| formula | space group | system | functional | remark | result |
|---|---|---|---|---|---|
| Mn₂Fe₅Ni₃ | P2/m | neutral vacancy on the nickel sublattice (next to 8 Fe and 4 Ni), 40-atom cell, from the pure elements | DFT (PBEsol) | doubtful | defect formation energy 2.26 eV |
| AgIn₈(101) surface | I4/mmm | 8.2 Å film | r2SCAN+SOC | doubtful: the cells may differ in a second way, such as a distortion that only some of them made, so their differences needn't come from the stated change | surface energy 0.35 J/m2 |
| MgZr₃N | Cmcm | molybdenum incorporated on the zirconium sublattice (15-fold site), 1 in 18 | DFT (PBEsol) | - | substitution energy 1.45 eV |
| La3AlO | Cmcm | - | SevenNet-l3i5 (machine-learned potential) | - | shear modulus (Hill average) 19.72 GPa; Young's modulus (Hill average) 53.81 GPa; Poisson's ratio (Hill average) 0.364; longitudinal speed of sound in a polycrystal 3.924 km/s; transverse speed of sound in a polycrystal 1.813 km/s; elastic Debye temperature 206.7 K |
| CaPd2GaGe | P4/nmm | (100) surface, 4.2 Å film | HSE06 hybrid DFT | - | work function 3.68 eV |
| AgCdGaTe₃(010) surface | Cm | 4.4 Å film | HSE06 hybrid DFT | - | calculated band gap 2.56 eV |
| Sr₂H₂BrI | P4mm | neutral vacancy on the strontium sublattice (site 1 of 2), 24-atom cell, from the pure elements | r2SCAN meta-GGA | - | defect formation energy 8.26 eV |
| RbAgSe₃ | C2/c | chlorine incorporated on the selenium sublattice (4-fold site), 1 in 18 | r2SCAN meta-GGA | - | mean distance from the doped site to its 2 nearest neighbours 2.582 Å; change in volume per atom 1.327 % |